Calculations on the (110) face of orthorhombic BaNb8O14 (space group Pbam, No. 55) (terminated by a half layer of Ba2O2, with Nb beneath, from the bulk band edges) with HSE yield an E_vac − E_VBM of 3.95 eV.